First-principles data

We ran evGW0@r2SCAN on ordered In0.8Al0.2As (I-4) and found that its theoretical smallest direct gap is 0.794 eV. We ran evGW@r2SCAN on BaAg2SnS4 (I222) (uniaxially strained by -1.2% along [010]) and found that its theoretical smallest direct gap is 2.555 eV.